Computed values

| crystal | case | functional | remark | isotropic ²⁹Si hyperfine coupling a [MHz] | axial ²⁹Si hyperfine coupling b (A∥ = a + 2b) [MHz] |
|---|---|---|---|---|---|
| diamond cubic Si | Ge_Si–V_Si pair, charge -1, spin 3/2, about C3v symmetry, nucleus: Si with 3 Si at 2.35 to 2.37 Å and 1 Ge at 2.44 Å, 4.37 Å from the atom with the most spin, mean of 3 alike | DD-PBE0 on HSE06 geometries | the ground state is unsure; the isotropic part lacks core polarization | -11.9 | -2.37 |